DFT results

| Compound | Space group | System | Functional | Remark | Result |
|---|---|---|---|---|---|
| amorphous InGaZnO4 (cooled at 270 K/ps) | - | O atom (bonded to 2 Ga and 1 Zn; 3.69 Å from the defect) at interstitial H (charge +1; as a hydroxyl; nearest metals Ga at 2.5 Å, In at 2.7 Å, Zn at 3.0 Å, In at 3.2 Å and Ga at 3.6 Å) | r2SCAN | not checked against measurements; a learned potential made the glass; without the cell's charged background, about 0.2 eV higher per unit of positive charge; with the core hole its sign may differ | initial-state ΔBE(O 1s) vs. the O mean in the defect-free film 0.28 eV; defect-induced initial-state shift in the O 1s binding energy of the same atom 0.28 eV |
| amorphous In-Ga-Zn oxide (In:Ga:Zn = 3:2:1) | - | Zn atom (bonded to 4 O at 1.92 to 2.13 Å), defect-free, quenched sample 2 | r2SCAN | such values missed their lab check; a learned potential made the glass | C_Q (e²qQ/h) of ⁶⁷Zn 21.2 MHz; EFG tensor asymmetry 0.47 |
| Ca-doped polar orthorhombic ZrO2 (Pca2₁) with Ca on 3.12% of cation sites and charge-compensating vacancies on 1.56% of O sites | - | (001) film, in-plane biaxial strain +1%, a single quasi-random Zr31CaO63 configuration | LDA | not checked against measurements | mean static dielectric constant at fixed strain 25.5; through-thickness static dielectric constant at fixed strain 27.1; average high-frequency dielectric constant ε∞ 5.42; κ along the long axis a (static, fixed strain) 21.9; ε22(0), electronic plus ionic, at fixed strain 27.6; static dielectric constant along the polar c axis at fixed strain 27.1 |
| gaseous ZrMeCl2⁻ | - | singlet, anion of: dichloro(methyl)zirconium | PBE0-D3(BJ)//ωB97X-D3(BJ) | a ground state's spin is unsure | singlet–triplet electronic energy gap (ET − ES) 0.01 eV |
| gas-phase dissociation SeMe(vinyl) → SeMe + C2H3 | - | - | ωB97M-V//ωB97X-D3(BJ) | not checked against measurements | energy required to break the bond at T = 0 K 3.08 eV |
| the gas-phase ion-pair formation e⁻ + GaH3(NMe3) → GaH3⁻ + NMe3⁺ + e⁻ | - | - | PBE0-D3(BJ)//ωB97X-D3(BJ) | not checked against measurements | minimum energy thermochemically required for the reaction at 0 K 8.25 eV |
| gas-phase dissociation La(iPr-fmd)⁻ → La⁻ + iPr-fmd | - | iPr-fmd: N,N'-diisopropylformamidinato | ωB97M-V//ωB97X-D3(BJ) | not checked against measurements; an atom's spin-orbit lowering may be too small | energy of dissociation at 0 K 4.48 eV |
| porous organosilicate glass (SiCOH) with two methyl groups to three Si (modelled as Si27C18O45H54) | - | reaction Si-O + H2O → Si-OH + H-O of one molecule with one Si-O bond, at one 1.62 Å bond picked as typical, with the attacked Si bonded to 3 O and 1 C, and the leaving O to 2 Si at an angle of 141° to the bond | PBE0-D3(BJ) on r2SCAN+rVV10 geometries | barely checked against measurements; the glass is a bond-switching model; probably about 0.2 eV too low, to judge by coupled cluster on molecules | transition state energy ETS (referenced to the free gas and pristine glass) 1.45 eV; transition-state energy above the molecule's lowest state beside the bond 1.79 eV |
| gaseous SiMe2(NHSiMe3) | - | name: dimethyl(trimethylsilylamido)silicon | PBE0-D3(BJ)//ωB97X-D3(BJ) | not checked against measurements | IP_vert 6.61 eV; adiabatic IE 5.46 eV; vertical electron affinity (VEA) 0.11 eV; AEA 0.87 eV; vertical detachment energy of the anion 1.63 eV |
| isolated neutral Sr–Tc diatomic system | - | most stable electronic state found within the spin-unrestricted approach | scalar-relativistic PBE0 | unlike r2SCAN's | Nα − Nβ at R = 0.35 Å 3 |
| gas-phase dissociative electron attachment e⁻ + PCl2(NEtMe) → PCl2⁻ + NEtMe | - | - | r2SCAN-D4//ωB97X-D3(BJ) | not checked against measurements | minimum energy thermochemically required for the reaction at 0 K 1.35 eV |
| SiH2I2 adsorbed on bare C54-TiSi2(001) | - | coverage 0.64 per nm², intact | r2SCAN+rVV10 | the thin slab distorts; the surface is metastable, as it has a lower form; at best metastable, as a reacted form is lower in r2SCAN+rVV10 | shortest adsorbate–surface I–Ti distance 2.91 Å; largest Δd(I-Si) on adsorption 0.065 Å; largest Δd(Si-H) on adsorption 0.007 Å |
| the aqueous reaction H2O + Ge(SiH3)(OSiH3)3 → Ge(OH)(OSiH3)3 + SiH4 | - | undissociated molecules at 1 mol/L in pure water, no explicit solvent | DLPNO-CCSD(T)/CBS//B3LYP-D4 plus ωB97M-V/SMD solvation | checked against only a few measurements | G(products) − G(reactants) at 25 °C -18.7 kJ mol⁻¹ |
| molecular N2 interstitial defect in amorphous GaZnO (Ga/Zn = 1/2) | - | adjacent to a void, where the 0 charge state is an intact N2 molecule with one N coordinated to no cation and the other to Zn at 2.47 Å, EF at the conduction band edge, with respect to gaseous N2 | DD-PBE0 | a learned potential made the glass; not checked against measurements; without dispersion; one site in one model | formation energy of the defect in the 0 charge state 0.93 eV |
| Cu2Sr2O5 | #55 | r2SCAN-optimized geometry with lattice parameters c < a < b | r2SCAN + Boltzmann transport with a constant mean free path | this method missed its lab check; it has a gap, or nearly one, in some functional, so may be no metal; the mean Hall coefficient's sign depends on the scattering that is assumed; the bands' parts of the mean Hall coefficient nearly cancel, so unequal scattering could change even its sign; so anisotropic that a polycrystal's value can lie far from the mean | ordinary low-field Hall coefficient RH for B ∥ a at 295 K (negative for electrons) -10.7 ×10⁻¹⁰ m³/C; low-field Hall coefficient R0 for H ∥ b at T = 295 K -5.63 ×10⁻¹⁰ m³/C; ordinary weak-field Hall coefficient at 295 K with the field along the c axis (negative for electron-like carriers) 48.0 ×10⁻¹⁰ m³/C; ordinary ⟨RH⟩ (295 K, B → 0, orientation average) 10.6 ×10⁻¹⁰ m³/C |
| Al (aluminum) | #225 | (111) cleavage through a layer of substitutional Ta on Al sites, 3.63 Ta atoms/nm² (1 per 4 primitive surface cells), charge-neutral supercell, cleaved between atomic layers 2.30 Å apart | PBEsol on rescaled r2SCAN geometries | not checked against measurements | change in work of separation per Ta solute atom vs. the undoped crystal, without surface relaxation 0.77 eV; peak cohesive stress in unrelaxed cleavage, approximated by the stress at r2SCAN's peak-stress opening 15.3 GPa; relative change in peak traction compared with the pure crystal, estimated at the r2SCAN peak opening 25.6 % |